Simulation summary

HISS predicts that N on O's site in amorphous In-Ga-Zn oxide (In:Ga:Zn = 1:1:2) (at an O site originally bonded to Ga at 1.88 Å, Zn at 2.02 Å, Zn at 2.07 Å, Zn at 2.08 Å) (remark: a learned potential made the glass; not checked against measurements, and a related check on crystals missed; a single hole may be bound too weakly; one site in one model; may include the glass's own relaxation; includes a lasting rearrangement of the glass) has a transition level ε(-1/0) measured down from the CBM of 1.91 eV and a transition level ε(-1/0) measured from the VBM of 1.56 eV.